Computed values

According to r²SCAN, S bound to the Cu vacancy in CuAl2 (I4/mcm, #140) (S next to 5 Al and 1 Cu, one Al atom moved from its own site to a site of Cu) (remark: rough, from a coarse k-mesh) has a relaxation volume ΔV_rel of 13.9 Å3.